Relaxed structures from a DFT study of an ordered monolayer of the amine C18H39N (R-NH2 → RNH2*, R = octadecyl) on bare rutile SnO2(110)

They can include metastable forms, forms that only their symmetry keeps from distorting, and reference structures, such as a clean host or a free molecule. Many lattices were held, and may come from another functional. Learned potentials proposed many of the starting structures, and made any amorphous part.

A slab (36 C, 78 H, 2 N, 32 O and 16 Sn atoms), relaxed in rev-vdW-DF2 with the first 24 atoms held:
164
Lattice="5.2423 3.6658 0 -3.8451 5.4987 0 0 0 60" pbc="T T F"
O 0.697 4.582 1
O 3.318 6.415 1
Sn -0.614 3.666 2.164
Sn 2.007 5.498 2.164
O 0.594 1.937 2.285
O 3.216 3.77 2.285
O -1.823 5.394 2.286
O 0.799 7.226 2.286
Sn 2.619 1.833 2.57
Sn 5.24 3.666 2.57
O 0.697 4.582 3.616
O 3.318 6.415 3.616
O 2.619 1.833 4.556
O 5.24 3.666 4.556
Sn 0.696 4.582 5.634
Sn 3.317 6.415 5.634
O 0.139 2.589 5.745
O 2.76 4.421 5.745
O -1.367 4.743 5.744
O 1.254 6.576 5.744
Sn 1.308 0.917 5.898
Sn 3.93 2.749 5.898
O 2.619 1.833 7.166
O 5.24 3.666 7.166
O 0.714 4.559 7.759
O 3.33 6.396 7.759
Sn -0.594 3.666 9.062
O -1.774 5.34 9.146
Sn 2 5.478 9.065
O 0.834 7.162 9.148
O 0.562 1.977 9.218
O 3.19 3.814 9.214
Sn -1.219 7.321 9.28
Sn 1.41 9.143 9.269
O -1.954 2.793 10.366
O 0.687 4.589 10.484
O -3.772 5.396 11.315
O -1.185 7.277 11.328
Sn 3.289 6.448 12.345
O 2.803 4.479 12.548
O 0.058 2.562 12.604
Sn 0.736 4.52 12.603
Sn -2.524 6.399 12.736
Sn 0.101 8.243 12.739
O -1.332 4.679 12.775
O 1.298 6.52 12.791
O 2.53 1.968 13.967
O -3.821 5.483 13.983
N 0.867 4.351 14.856
H 4.253 4.705 15.047
H 0.615 3.376 15.069
H 1.902 4.421 15.092
H -0.163 6.19 15.103
H -1.746 4.249 15.711
C 0.136 5.333 15.723
N 3.567 4.79 15.823
H 3.587 5.737 16.207
H 0.617 8.471 16.305
C -1.107 4.793 16.435
H 0.859 5.699 16.477
H -1.714 5.672 16.725
C 3.977 3.804 16.842
H 2.11 2.753 16.954
H -0.248 3.044 17.43
H 4.741 4.221 17.534
C 2.789 3.292 17.643
C -0.824 3.954 17.689
H 2.455 6.685 17.818
H 2.219 4.154 18.038
H -0.157 4.535 18.356
H -0.124 6.993 18.417
C -2.079 3.559 18.478
C 3.175 2.378 18.801
H -2.612 4.478 18.789
H 1.26 1.386 18.932
H -1.235 1.787 19.393
H 3.883 2.905 19.47
C 1.958 1.926 19.603
C -1.777 2.698 19.709
H 1.514 5.434 19.845
H 1.405 2.819 19.954
H -1.077 3.246 20.372
H -1.016 5.637 20.458
C 2.226 5.959 20.512
C -1.553 6.542 20.8
H -3.496 5.602 20.927
H 1.697 6.867 20.859
H 3.077 4.158 21.363
H -0.848 7.078 21.467
C -2.79 6.134 21.596
C 2.543 5.062 21.713
H 0.601 4.112 21.844
H 0.522 1.544 21.934
H 3.251 5.587 22.385
H -1.934 4.348 22.468
C 1.307 4.643 22.513
C -2.475 5.254 22.802
H 0.77 5.547 22.859
H 0.827 7.973 22.918
H 2.166 2.85 23.377
H -1.775 5.791 23.473
C 1.526 8.51 23.59
C 1.624 3.753 23.718
H -0.312 2.791 23.837
H 4.831 3.918 23.923
H 2.323 4.286 24.392
C 0.384 3.331 24.51
H 2.391 6.731 24.468
H -0.163 4.234 24.843
C 1.839 7.632 24.799
H -0.092 6.663 24.903
H 1.248 1.551 25.392
H -2.713 4.509 25.476
C 0.597 7.208 25.579
C 0.695 2.452 25.722
H 4.01 5.138 25.83
H 0.044 8.11 25.908
H 1.383 2.995 26.4
C -0.547 2.024 26.505
H 1.473 5.439 26.465
H -1.106 2.923 26.829
C 0.911 6.335 26.792
H -1.005 5.338 26.894
H 0.333 0.259 27.401
H 1.593 6.886 27.471
C -0.33 5.9 27.569
C -0.233 1.155 27.723
H 3.095 3.814 27.833
H -0.898 6.796 27.885
H 0.445 1.711 28.401
H 0.569 4.154 28.48
C 3.77 4.381 28.505
C -0.009 5.045 28.794
H 3.199 5.275 28.821
H -1.907 4.013 28.899
H 0.835 8.139 29.412
H 0.66 5.615 29.469
C -1.248 4.601 29.569
C 4.101 3.529 29.73
H 2.207 2.487 29.862
H -1.836 5.492 29.861
H 4.773 4.103 30.398
H -0.321 2.893 30.522
C 2.876 3.074 30.523
C -0.924 3.775 30.813
H 2.288 3.958 30.837
H 2.435 6.382 30.903
H -0.011 6.863 31.428
H -0.281 4.372 31.489
C -2.163 3.314 31.578
C -0.611 7.733 31.75
H 1.347 1.151 31.904
H -2.766 4.197 31.865
H 3.895 2.826 32.413
C 2.018 1.755 32.54
H 3.989 5.271 32.539
C 3.397 6.158 32.828
H 1.43 2.603 32.926
H 1.482 5.117 32.944
H -1.532 6.629 33.399
H -1.195 3.086 33.497
C 2.146 5.718 33.588
H 1.566 6.589 33.936
H 2.398 5.107 34.469

A slab (36 C, 78 H, 2 N, 32 O and 16 Sn atoms), relaxed in rev-vdW-DF2 with the first 24 atoms held:
164
Lattice="-6.4663 3.6658 0 -5.2423 -3.6658 0 0 0 60" pbc="T T F"
O -7.167 -0.917 1
O -4.546 0.916 1
Sn -5.856 0 2.164
Sn -3.235 1.833 2.164
O -4.648 -1.729 2.285
O -9.686 -0.105 2.286
O -2.027 0.104 2.285
O -7.065 1.728 2.286
Sn -2.623 -1.833 2.57
Sn -0.002 0 2.57
O -7.167 -0.917 3.616
O -4.546 0.916 3.616
O -2.624 -1.833 4.556
O -0.003 0 4.556
Sn -7.167 -0.917 5.634
Sn -4.546 0.916 5.634
O -5.103 -1.077 5.745
O -9.231 -0.756 5.744
O -2.482 0.756 5.745
O -6.61 1.077 5.744
Sn -3.934 -2.749 5.898
Sn -1.313 -0.916 5.898
O -2.623 -1.833 7.166
O -0.002 0 7.166
O -7.149 -0.938 7.754
O -4.53 0.89 7.752
Sn -8.457 -1.834 9.047
O -9.642 -0.163 9.144
Sn -5.86 -0.022 9.059
O -7.023 1.664 9.139
O -4.676 -1.691 9.221
O -2.053 0.146 9.221
Sn -9.076 1.817 9.277
Sn -6.455 3.645 9.281
O -4.566 0.959 10.353
O -7.186 -0.902 10.466
O -9.013 1.737 11.327
O -6.416 3.566 11.337
Sn -4.524 0.902 12.33
O -5.058 -1.061 12.445
Sn -7.129 -0.95 12.568
O -2.519 0.73 12.598
Sn -10.381 0.884 12.729
O -9.201 -0.849 12.758
O -6.512 1.026 12.769
Sn -7.769 2.703 12.767
O -5.314 -3.575 14
O -9.09 1.793 14.008
H -4.85 -0.468 14.748
H -6.485 -2.213 14.792
N -6.806 -1.221 14.79
H -7.726 -1.131 15.282
H -10.497 -0.669 15.422
C -5.729 -0.395 15.41
H -6.066 0.654 15.428
H -9.306 0.393 15.677
N -9.632 -0.542 15.97
H -3.131 -1.056 16.569
H -5.35 -1.967 16.842
C -5.283 -0.864 16.797
H -3.682 0.607 16.773
C -3.846 -0.427 17.133
C -9.908 -0.554 17.414
H -5.968 -0.472 17.564
H -10.64 0.218 17.732
H -5.109 2.134 17.684
H -7.916 -1.17 17.823
H -8.132 0.582 17.772
C -8.59 -0.358 18.145
H -1.465 -1.006 18.629
C -3.575 -0.495 18.639
H -1.782 0.73 18.626
H -3.882 -1.489 19.02
C -2.127 -0.229 19.059
H -4.236 0.233 19.151
C -8.621 -0.32 19.67
H -6.559 -0.93 19.845
H -6.792 0.817 19.78
H -9.287 0.487 20.026
H -9.043 -1.265 20.064
C -7.208 -0.114 20.216
H -5.376 -2.68 20.609
C -1.955 -0.187 20.581
H -6.333 2.907 20.649
H -2.329 -1.135 21.016
C -0.516 0.043 21.048
H -2.605 0.606 20.997
C -7.086 -0.044 21.734
H -5.26 1.111 21.727
H -5.007 -0.636 21.768
H -7.723 0.771 22.127
H -7.477 -0.978 22.183
C -5.641 0.173 22.18
H -3.794 -2.395 22.612
H -9.998 -0.474 22.646
C -0.374 0.103 22.572
H -6.265 -2.76 22.971
C -10.646 0.327 23.048
H -7.227 2.828 23.011
H -3.382 -0.356 23.709
C -5.462 0.238 23.693
H -3.632 1.391 23.662
H -5.842 -0.699 24.148
C -4.012 0.456 24.12
H -6.093 1.048 24.106
H -8.418 -0.205 24.635
C -10.501 0.38 24.571
H -8.674 1.541 24.601
H -4.679 -2.482 24.975
C -9.061 0.6 25.04
H -5.645 3.104 25.007
H -7.245 -1.987 25.624
C -3.833 0.525 25.635
H -1.752 -0.068 25.661
H -4.465 1.337 26.042
H -4.219 -0.409 26.091
C -2.386 0.741 26.072
H -6.824 0.062 26.606
C -8.905 0.653 26.561
H -7.076 1.809 26.569
H -9.289 -0.289 27.001
C -7.461 0.87 27.015
H -9.545 1.457 26.971
H -5.38 -3.452 27.636
H -5.639 -1.706 27.613
C -2.221 0.799 27.59
C -6.022 -2.65 28.048
H -2.608 -0.14 28.033
H -2.86 1.606 27.995
H -5.208 0.343 28.548
C -7.29 0.927 28.534
H -5.465 2.088 28.516
H -7.926 1.733 28.948
H -7.668 -0.013 28.981
C -5.841 1.148 28.967
C -5.87 -2.606 29.569
H -4.055 -1.43 29.604
H -10.249 0.492 29.621
C -4.432 -2.379 30.034
H -6.518 -1.808 29.98
H -1.007 0.113 30.001
H -9.072 -1.291 30.423
H -3.563 0.633 30.444
C -5.645 1.207 30.483
H -6.01 0.266 30.939
C -4.186 1.433 30.883
H -6.275 2.011 30.907
C -4.285 -2.339 31.555
H -2.486 -1.136 31.599
H -8.655 0.788 31.607
H -4.948 -1.554 31.967
H -11.117 0.373 31.981
C -9.317 1.573 32.023
C -3.962 1.486 32.392
H -8.141 -2.019 32.639
H -4.278 0.547 32.874
H -4.54 2.302 32.853
C -9.159 1.609 33.543
H -7.038 1.099 33.592
H -7.366 2.848 33.596
H -3.359 -1.28 33.962
H -9.506 0.65 33.97
C -7.719 1.875 33.98
H -7.621 1.893 35.075

A slab (36 C, 78 H, 2 N, 32 O and 16 Sn atoms), relaxed in rev-vdW-DF2 with the first 24 atoms held:
164
Lattice="5.2423 3.6658 0 -3.8451 5.4987 0 0 0 60" pbc="T T F"
O 0.697 4.582 1
O 3.318 6.415 1
Sn -0.614 3.666 2.164
Sn 2.007 5.498 2.164
O 0.594 1.937 2.285
O 3.216 3.77 2.285
O -1.823 5.394 2.286
O 0.799 7.226 2.286
Sn 2.619 1.833 2.57
Sn 5.24 3.666 2.57
O 0.697 4.582 3.616
O 3.318 6.415 3.616
O 2.619 1.833 4.556
O 5.24 3.666 4.556
Sn 0.696 4.582 5.634
Sn 3.317 6.415 5.634
O 0.139 2.589 5.745
O 2.76 4.421 5.745
O -1.367 4.743 5.744
O 1.254 6.576 5.744
Sn 1.308 0.917 5.898
Sn 3.93 2.749 5.898
O 2.619 1.833 7.166
O 5.24 3.666 7.166
O -1.932 2.762 7.77
O 0.698 4.58 7.77
Sn -0.614 3.668 9.091
Sn 2.005 5.501 9.089
O 0.549 1.98 9.175
O 3.192 3.829 9.173
O -1.78 5.356 9.192
O 0.82 7.174 9.183
Sn 2.609 1.849 9.256
Sn 1.402 9.155 9.256
O 0.72 4.554 10.449
O 3.302 6.438 10.447
O 2.572 1.907 11.3
O 1.422 9.115 11.302
Sn -1.957 2.812 12.508
Sn 0.737 4.531 12.517
O 0.075 2.583 12.6
O 2.785 4.492 12.648
O -1.298 4.754 12.6
O 1.219 6.525 12.584
Sn 3.92 2.758 12.685
Sn -2.536 6.411 12.665
O -0.015 0.034 13.964
O -1.217 7.301 13.957
H 1.57 2.907 14.479
H -3.001 4.317 14.521
N 2.685 7.033 14.747
N 1.075 3.791 14.804
H 1.866 6.418 14.784
H 0.165 3.521 15.183
H 2.861 4.684 15.328
C 1.961 4.326 15.851
H -0.784 5.277 16.034
H -1.088 2.717 16.132
C -1.948 3.41 16.087
H 1.457 5.18 16.331
H 2.971 2.51 16.48
C -1.547 4.77 16.65
H -2.422 5.447 16.66
H 2.574 6.661 16.81
C 2.465 3.372 16.953
H 4.248 4.55 17.17
H 1.626 2.976 17.556
C 3.437 4.183 17.829
H -0.394 3.572 18.011
C -1.045 4.466 18.068
H 2.906 5.086 18.187
H 0.517 5.963 18.161
H -1.908 4.149 18.688
H 0.873 8.179 18.741
C -0.273 5.542 18.815
C 4.092 3.538 19.049
H 0.477 1.299 19.104
H -0.935 6.387 19.077
H 3.321 3.132 19.733
C -0.29 0.899 19.8
H 0.996 4.087 19.776
H -0.924 1.765 20.076
C 0.371 4.953 20.073
H 1.995 6.369 20.206
H -0.422 4.537 20.726
H -2.786 5.017 20.784
C 1.222 5.931 20.87
C 0.403 0.366 21.054
H 1.981 1.85 21.112
H 0.598 6.78 21.208
H 4.884 3.615 21.744
H 2.534 4.444 21.74
C 1.226 1.42 21.8
H 0.57 2.262 22.093
C 1.906 5.292 22.078
H -1.72 3.055 22.194
H 1.138 4.851 22.745
H -1.258 5.522 22.739
C 2.759 6.28 22.867
C -1.912 6.363 23.039
H -0.333 7.842 23.127
H 2.127 7.127 23.197
H -2.667 5.924 23.722
H 4.098 4.828 23.754
C -1.084 7.393 23.808
H 2.109 2.729 24.129
C 3.455 5.668 24.08
H -0.195 3.461 24.184
H 0.279 5.967 24.7
H 2.695 5.223 24.753
C -0.951 3.014 24.86
C -0.37 6.803 25.026
H 1.222 8.266 25.129
H -1.599 3.853 25.181
H -1.122 6.354 25.705
H 0.399 1.583 25.763
C 0.467 7.818 25.806
C -0.249 2.423 26.08
H 3.666 3.157 26.132
H 1.342 3.885 26.177
H 1.819 6.379 26.697
H -1.005 1.979 26.758
C 0.583 3.444 26.854
C 1.175 7.219 27.022
H -2.467 5.007 27.125
H -0.066 4.285 27.165
H 0.42 6.774 27.701
H 1.922 2.011 27.768
C 2.016 8.23 27.801
C 1.279 2.857 28.08
H 1.373 9.073 28.122
H 2.882 4.308 28.181
H -1.879 3.129 28.707
H 0.518 2.421 28.757
C 2.117 3.872 28.855
C -2.525 3.97 29.023
H -0.922 5.418 29.122
H 1.475 4.718 29.168
H 1.959 7.196 29.7
H 3.444 2.426 29.762
C -1.69 4.991 29.797
C 2.806 3.272 30.08
H -2.334 5.84 30.093
H 4.414 4.715 30.203
H 2.038 2.834 30.748
H -0.367 3.563 30.749
C 3.648 4.272 30.871
C -1.003 4.421 31.039
H 0.613 5.851 31.092
H 3.011 5.115 31.199
H -1.769 4.01 31.728
C -0.158 5.456 31.781
H 1.137 8.318 31.756
H -0.794 6.318 32.047
C 4.339 3.655 32.089
H 0.709 1.451 32.243
H 3.576 3.206 32.751
H 1.169 4.058 32.81
C -0.07 0.997 32.879
C 0.513 4.913 33.042
H -0.698 1.817 33.264
H 1.128 5.683 33.535
H 0.433 0.526 33.738
H -0.237 4.566 33.771

A slab (36 C, 78 H, 2 N, 48 O and 24 Sn atoms), relaxed in rev-vdW-DF2 with the first 36 atoms held:
188
Lattice="-9.0874 1.8329 0 1.2239 -7.3316 0 0 0 60" pbc="T T F"
O -0.701 -4.583 1
O -7.167 -0.917 1
O -4.546 0.916 1
Sn -2.011 -5.499 2.164
Sn 0.61 -3.666 2.164
Sn -5.856 0 2.164
O -5.841 -5.604 2.286
O -3.22 -3.771 2.286
O -7.269 -3.562 2.285
O -0.599 -1.938 2.286
O -4.648 -1.729 2.285
O -2.027 0.104 2.285
Sn -5.245 -3.666 2.57
Sn -2.623 -1.833 2.57
Sn -0.002 0 2.57
O -0.701 -4.583 3.616
O -7.167 -0.917 3.616
O -4.546 0.916 3.616
O -5.245 -3.666 4.556
O -2.624 -1.833 4.556
O -0.003 0 4.556
Sn -0.701 -4.582 5.634
Sn -7.167 -0.917 5.634
Sn -4.546 0.916 5.634
O -1.258 -6.576 5.745
O -2.765 -4.422 5.744
O -7.725 -2.91 5.745
O -0.144 -2.589 5.744
O -5.103 -1.077 5.745
O -6.61 1.077 5.744
Sn -6.555 -4.582 5.898
Sn -3.934 -2.749 5.898
Sn -1.313 -0.916 5.898
O -5.245 -3.666 7.166
O -2.623 -1.833 7.166
O -0.002 0 7.166
O -0.679 -4.617 7.735
O -7.118 -0.928 7.766
O -4.549 0.869 7.767
Sn -2.02 -5.525 9.024
Sn -8.45 -1.834 9.018
O -5.795 -5.666 9.144
O -3.178 -3.833 9.125
O -0.552 -1.999 9.113
Sn -5.846 -0.013 9.133
O -7.296 -3.523 9.224
O -4.669 -1.691 9.248
O -2.054 0.143 9.229
Sn -5.229 -3.687 9.278
Sn -2.604 -1.855 9.278
Sn -9.073 1.811 9.271
O -0.735 -4.528 10.32
O -3.327 -6.366 10.464
O -7.207 -0.903 10.46
O -5.166 -3.78 11.327
O -2.528 -1.949 11.333
O -9.001 1.696 11.315
Sn -0.688 -4.595 12.289
O -1.211 -6.547 12.472
O -7.76 -2.958 12.478
O -5.089 -1.087 12.502
Sn -7.137 -0.977 12.532
Sn -4.503 0.892 12.542
Sn -6.527 -4.641 12.728
Sn -3.912 -2.776 12.738
Sn -1.281 -0.939 12.742
O -2.673 -4.464 12.78
O -0.117 -2.7 12.799
O -6.55 0.984 12.819
O 1.2 -7.295 13.988
O -5.29 -3.613 13.981
O -2.685 -1.726 14.002
H -7.348 -2.502 14.7
H -3.571 -0.355 14.674
N -7.102 -1.507 14.794
N -4.12 0.547 14.768
H -1.454 -5.244 14.932
H -6.133 -1.55 15.139
H 0.138 -2.43 15.204
H -5.018 0.347 15.225
H -7.064 1.081 15.413
H -3.871 -4.458 15.485
C -2.165 -5.774 15.588
C -8.017 -0.817 15.744
H -1.947 -2.997 16.041
C -3.131 -4.791 16.236
H -1.558 -6.301 16.346
C -7.415 0.473 16.266
H -0.192 -0.327 16.363
H -8.256 -1.499 16.578
H -6.215 -4.155 16.71
C -2.455 -3.561 16.844
H -4.225 -2.338 16.762
H -6.543 0.241 16.914
H -3.696 -5.324 17.025
C -8.438 1.294 17.046
H -2.316 -0.818 17.387
C -3.474 -2.64 17.521
H 0.594 -5.441 17.587
C -6.641 -4.721 17.561
H -1.686 -3.867 17.581
H -8.834 0.702 17.893
H -6.599 -1.999 18.109
H -4.669 -0.198 18.094
H -5.796 -4.926 18.248
C -2.864 -1.391 18.158
C -7.677 -3.87 18.29
H -4.031 -3.205 18.292
H -1.575 -5.965 18.724
C -3.902 -0.496 18.838
H 0.147 -3.304 18.921
C -7.094 -2.598 18.899
H -2.104 -1.695 18.904
H 0.936 -6.303 19.09
H -7.054 0.129 19.437
C -2.097 -6.571 19.489
H -3.936 -5.428 19.466
H -6.288 -2.874 19.607
C -8.127 -1.741 19.624
H -4.445 -1.084 19.603
H -2.069 -3.833 20.03
C -3.145 -5.704 20.192
H -0.301 -1.176 20.243
C -7.542 -0.469 20.231
H -2.543 0.464 20.22
H 0.481 -4.176 20.42
H -6.285 -5.072 20.746
C -2.57 -4.431 20.814
H -4.413 -3.299 20.8
H -6.736 -0.74 20.941
H -3.65 -6.301 20.974
C -8.578 0.391 20.951
H -2.547 -1.691 21.338
C -6.769 -5.663 21.547
H -1.777 -4.707 21.538
C -3.615 -3.566 21.521
H 0.477 -6.364 21.554
H 0.029 -2.037 21.751
H -6.729 -2.931 22.076
C -3.039 -2.287 22.13
H -4.874 -1.14 22.119
C -7.804 -4.8 22.265
H -4.111 -4.159 22.312
H -7.184 1.404 22.257
H -2.99 0.441 22.684
H -2.239 -2.556 22.848
C -4.081 -1.421 22.841
H 0.027 -4.224 22.867
C -7.22 -3.525 22.87
H 0.798 -7.229 23.061
H -7.211 -0.778 23.422
C -3.497 -0.155 23.467
H -5.321 1.009 23.458
H -6.418 -3.796 23.584
C -8.261 -2.666 23.584
H -4.585 -2.019 23.623
H -2.208 -4.754 24.014
H -0.464 -2.136 24.229
C -7.689 -1.394 24.208
H -2.707 -0.44 24.189
C -4.53 0.72 24.178
H 0.333 -5.101 24.37
C -2.708 -5.349 24.801
H -4.542 -4.2 24.816
H -7.708 1.331 24.811
C 0.344 -2.4 24.94
H -6.881 -1.665 24.915
H -5.038 0.129 24.963
H -2.642 -2.622 25.302
H -1.911 -5.638 25.516
C -3.733 -4.472 25.523
H -0.985 -0.037 25.519
C -8.207 0.712 25.581
H -0.131 -3.027 25.717
C -3.131 -3.195 26.11
H -4.96 -2.006 26.125
H -7.04 -3.872 26.165
H -4.219 -5.057 26.327
C -0.21 -0.293 26.265
H -7.423 0.454 26.319
H -2.326 -3.467 26.819
C -4.154 -2.306 26.816
C -7.545 -4.51 26.909
H -0.716 -0.914 27.027
H -3.69 -1.386 27.207
H 0.731 -5.751 27.363
H -6.812 -4.736 27.7
H -4.626 -2.832 27.663

A slab (36 C, 78 H, 2 N, 48 O and 24 Sn atoms), relaxed in rev-vdW-DF2 with the first 36 atoms held:
188
Lattice="7.8635 5.4987 0 -3.8451 5.4987 0 0 0 60" pbc="T T F"
O 0.697 4.582 1
O 3.318 6.415 1
O 5.939 8.248 1
Sn -0.614 3.666 2.164
Sn 2.007 5.498 2.164
Sn 4.628 7.331 2.164
O 0.594 1.937 2.285
O 3.216 3.77 2.285
O -1.823 5.394 2.286
O 5.837 5.603 2.285
O 0.799 7.226 2.286
O 3.42 9.059 2.286
Sn 2.619 1.833 2.57
Sn 5.24 3.666 2.57
Sn 7.861 5.499 2.57
O 0.697 4.582 3.616
O 3.318 6.415 3.616
O 5.939 8.248 3.616
O 2.619 1.833 4.556
O 5.24 3.666 4.556
O 7.861 5.499 4.556
Sn 0.696 4.582 5.634
Sn 3.317 6.415 5.634
Sn 5.939 8.248 5.634
O 0.139 2.589 5.745
O 2.76 4.421 5.745
O -1.367 4.743 5.744
O 5.381 6.254 5.745
O 1.254 6.576 5.744
O 3.875 8.409 5.744
Sn 1.308 0.917 5.898
Sn 3.929 2.749 5.898
Sn 6.551 4.582 5.898
O 2.619 1.833 7.166
O 5.24 3.666 7.166
O 7.861 5.499 7.166
O 5.917 8.28 7.737
O 0.698 4.633 7.767
O 3.27 6.428 7.768
Sn -0.607 3.693 9.024
Sn 4.6 7.335 9.023
O 0.555 2.006 9.121
Sn 1.996 5.512 9.13
O 5.787 5.666 9.118
O 3.17 3.832 9.153
O -1.798 5.357 9.229
O 0.821 7.192 9.244
O 3.447 9.025 9.222
Sn -0.021 0.029 9.269
Sn 2.602 1.854 9.289
Sn 5.226 3.689 9.277
O 5.973 8.2 10.323
O 0.699 4.542 10.464
O 3.355 6.397 10.462
O -0.093 0.138 11.316
O 2.532 1.936 11.348
O 5.169 3.786 11.326
Sn -1.933 2.764 12.293
Sn 0.659 4.609 12.54
O -1.411 4.714 12.494
Sn 3.285 6.477 12.534
O 1.238 6.586 12.521
O 3.914 8.455 12.468
Sn 3.907 2.792 12.736
Sn 6.533 4.636 12.729
Sn 1.276 0.931 12.764
O 0.058 2.638 12.765
O 2.708 4.506 12.832
O 5.345 6.368 12.792
O -1.164 7.243 14.01
O 1.447 9.121 13.978
O 4.039 10.941 14.008
H -0.266 5.803 14.717
H 3.306 8.052 14.691
N 0.291 4.91 14.787
N 3.205 7.032 14.792
H -1.016 3.244 14.927
H 2.243 6.945 15.146
H 1.194 5.114 15.23
H 5.146 6.337 15.22
H 3.451 4.479 15.444
H 1.413 2.709 15.642
C -0.405 3.866 15.601
C 4.19 6.469 15.752
H -0.331 1.059 16.084
C 0.6 2.988 16.34
H -1.102 4.362 16.299
C 3.708 5.137 16.293
H 5.679 4.324 16.516
H 4.354 7.19 16.575
H 0.192 7.946 16.753
C 0.005 1.7 16.921
H 2.794 5.296 16.902
C 4.77 4.44 17.135
H -1.89 6.307 17.147
H 1.06 3.584 17.154
H 4.344 9.924 17.387
H -0.882 1.927 17.545
C 4.309 3.072 17.628
C 1.039 0.936 17.756
H 2.442 7.729 17.884
H 5.048 5.075 18
H 3.379 3.182 18.22
H 0.769 5.85 18.169
C -3.275 5.066 18.259
C 1.514 7.861 18.476
H 1.343 1.555 18.624
H -1.291 4.248 18.587
H 4.92 7.838 18.816
H 3.642 10.681 18.823
C 1.052 6.511 19.014
C -2.24 4.364 19.146
H 3.032 5.676 19.287
H 1.8 8.512 19.326
H 1.347 3.812 19.594
H 0.125 6.649 19.603
C 5.18 8.494 19.671
H -0.695 2.179 19.947
C 2.105 5.818 19.876
H -1.995 5.018 20.007
H 5.515 5.779 20.213
H 4.245 8.608 20.254
C 1.645 4.473 20.432
C 6.237 7.797 20.533
H 3.624 3.631 20.667
H 2.386 6.486 20.715
H 1.951 1.769 20.994
H 0.729 4.618 21.038
C 5.796 6.431 21.065
C 2.709 3.775 21.275
H 7.785 5.605 21.305
H -1.36 2.953 21.387
H 2.294 9.207 21.592
H 4.873 6.55 21.666
C 2.253 2.428 21.832
C 6.863 5.726 21.907
H 3.008 4.438 22.111
H 0.39 7.086 22.061
H 1.34 2.572 22.442
H -1.265 5.214 22.386
C 2.576 9.861 22.442
C -0.525 7.227 22.67
H 4.567 9.04 22.69
H 7.146 6.377 22.758
H 5.499 4.484 23.042
H 2.93 7.14 22.967
C -0.977 5.878 23.226
C 3.642 9.16 23.287
H 1.01 5.06 23.48
H -0.226 7.888 23.508
H -0.628 3.167 23.775
H -1.898 6.017 23.825
C 3.2 7.796 23.82
C 0.087 5.187 24.077
H 5.187 6.975 24.094
H 3.92 9.812 24.139
H 3.533 5.084 24.351
H 2.269 7.916 24.407
C -0.357 3.829 24.622
C 4.255 7.097 24.68
H 1.634 3.026 24.887
H 0.366 5.847 24.922
H -0.022 1.13 25.185
H -1.284 3.955 25.214
C 3.803 5.735 25.207
C 0.707 3.147 25.48
H 5.787 4.911 25.489
H 4.523 7.749 25.534
H 4.126 3.024 25.699
H 2.871 5.86 25.792
C 0.274 1.787 26.028
C 4.85 5.027 26.068
H -1.583 6.461 26.234
H 0.976 3.812 26.324
H -0.637 1.912 26.644
C 4.39 3.657 26.568
H 4.62 10.056 26.569
C 1.354 1.087 26.854
H 5.108 5.667 26.934
H 2.527 8.289 26.869
H 3.454 3.777 27.144
C -2.941 5.228 27.392
C 1.587 8.439 27.426
H 1.651 1.741 27.696
H 1.229 7.449 27.753
H -2.14 4.725 27.956
H 4.053 10.833 28.062
H 1.828 9.023 28.328
